First-principles data

Compound	Space group	System	Theory	Computed smallest direct gap [eV]	experimental value
Si3Ge5	Cm	+1.5% biaxial strain in the (001) plane, other dimensions held	r²SCAN	0.351	-
ZnSnPAs	No. 24	ε_[001] = -1.5%, uniaxial	PBE0	1.827	-
GaAlN<sub>2</sub>	No. 160	-	PW91	2.474	-
KMgSb	No. 129	-	HSE06@PBE	1.845	-
rutile (TiO<sub>2</sub>)	-	(001) in-plane biaxial strain of -1%	HSEsol	3.290	unstrained TiO2 (rutile, P42/mnm): smallest direct gap 3.2 eV
sibirskite (CaHBO<sub>3</sub>)	-	-	RPBE+D3	5.238	-
LaYO3	C2/m	-2% biaxial strain in the (001) plane	PW91	4.119	-
Sc<sub>5</sub>Al<sub>3</sub>N<sub>8</sub>	No. 12	-	LAK	1.172	-